hexagonal Ag2BC (P-6m2)
functional: DFT (PBEsol)
remark: doubtful: the cell and its end members may not have kept one structure
AgB–AgC mixing energy (P63/mmc endmembers as reference): -100.2 meV/atom